DFT-PBEsol predicts that BiTeS (C2/m) (remark: without LO-TO splitting) has a highest zone-center phonon frequency of 182 cm-1. DFT-PBEsol predicts that V4InC2As (P-6m2) (remark: without LO-TO splitting) has a highest zone-center phonon frequency of 680 cm-1. DFT-PBEsol gives V3C (vanadium carbide) (Pnma) (remark: without LO-TO splitting) a highest zone-center phonon frequency of 642 cm-1. MACE-MPA-0 (machine-learned potential) predicts that VCo4Ga3 intermetallic (I4/mmm) (remark: without LO-TO splitting) has a highest zone-center phonon frequency of 249 cm-1. PET-OMat-S (machine-learned potential) predicts that BaCaCdSb2 (barium calcium cadmium antimonide) (Cmc2_1) (remark: without LO-TO splitting) has a highest zone-center phonon frequency of 201 cm-1. DFT-PBEsol gives HfW2RuO8 (hafnium tungsten ruthenium oxide) (Cmm2) (remark: without LO-TO splitting) a highest zone-center phonon frequency of 819 cm-1. DFT-PBEsol gives ZrRh2 intermetallic (Pnma) (remark: without LO-TO splitting) a highest zone-center phonon frequency of 229 cm-1. PET-OMat-S (machine-learned potential) gives Fe2Pt3Ni intermetallic (P4/mmm) (remark: without LO-TO splitting) a highest zone-center phonon frequency of 246 cm-1. PET-OMAD-S (machine-learned potential) predicts that YPtAg2 (I4/mmm) (remark: without LO-TO splitting) has a highest zone-center phonon frequency of 190 cm-1. MACE-MPA-0 (machine-learned potential) predicts that ordered YGa1.5Al1.5 (R-3m) (remark: without LO-TO splitting) has a highest zone-center phonon frequency of 311 cm-1. SevenNet-0 (machine-learned potential) predicts that Mn2Ga2Si (P-3m1) (remark: without LO-TO splitting) has a highest zone-center phonon frequency of 310 cm-1. DFT-PBEsol predicts that FeIrGa intermetallic (P-62m) (remark: without LO-TO splitting) has a highest zone-center phonon frequency of 257 cm-1. MACE-MPA-0 (machine-learned potential) predicts that Zr3Co2Ga4 (C2/m) (remark: without LO-TO splitting) has a highest zone-center phonon frequency of 279 cm-1. MACE-MPA-0 (machine-learned potential) predicts that Y2CoAg intermetallic (P4/mmm) (remark: without LO-TO splitting) has a highest zone-center phonon frequency of 161 cm-1. PET-OMat-S (machine-learned potential) gives PdNi3 intermetallic (R-3m) (remark: without LO-TO splitting) a highest zone-center phonon frequency of 284 cm-1. DFT-PBEsol predicts that La3Pd2CuAl3 intermetallic (P-62m) (remark: without LO-TO splitting) has a highest zone-center phonon frequency of 283 cm-1.